DFT results

| crystal | symmetry | case | method | computed energy gap [eV] |
|---|---|---|---|---|
| Nb$_{2}$VCr | #123 | - | DFT-HSE06 | 0.00 |
| Pb$_{2}$MgNSb | #123 | - | DFT-r2SCAN | 0.00 |
| La$_{4}$O$_{3}$ | #139 | (001) plane strained biaxially by +1%, remaining dimensions unchanged | DFT-HSE06 | 0.00 |
| Sc$_{2}$Al$_{2}$GaN$_{5}$ | #166 | - | PBEsol0 | 3.09 |